DFT results

Crystal, Space group, System, Method, Result
CoLuH6, R-3m, under biaxial strain of +0.75% in the (0001) plane, PET-OMAD-S+D3(BJ) (machine-learned potential), strain energy 0.917 meV per atom; ⟨σ∥⟩ (tension positive) 2.657 GPa
LiAg2SbS4, I-4, +1% uniaxial strain along [110], SOGGA11, strain energy 0.180 meV per atom; uniaxial tensile stress (negative in compression) 0.370 GPa
Sn2Ru2LaCa, P4mm, under biaxial strain of +4.5% in the (001) plane, MACE-MPA-0 (machine-learned potential), strain energy 39.05 meV per atom; ⟨σ∥⟩ (tension positive) 5.470 GPa
Cd2Hg2Se3Te, Pm, under biaxial strain of -1.5% in the (100) plane, DFT-r2SCAN, strain energy 3.394 meV per atom; ⟨σ∥⟩ (tension positive) -1.186 GPa
orthorhombic AgCNS, Pnnm, "-3% biaxial strain in the (001) plane, other dimensions held", MACE-MPA-0+D3(BJ) (machine-learned potential), strain energy 8.377 meV per atom; ⟨σ∥⟩ (tension positive) -2.359 GPa
InTl2ScCl6, R3, uniaxially strained by +3% along [1-100], MACE-MPA-0 (machine-learned potential), strain energy 1.090 meV per atom; uniaxial tensile stress (negative in compression) 0.337 GPa
MgAg2SiSe4, I-42m, "+3% uniaxial strain along [001], other dimensions held", r²SCAN+SOC, strain energy 4.748 meV per atom; uniaxial tensile stress (negative in compression) 1.983 GPa
gamma-TiCu, P4/nmm, "+3% biaxial strain in the (110) plane, other dimensions held", EAM (force field), strain energy 19.23 meV per atom; ⟨σ∥⟩ (tension positive) 6.234 GPa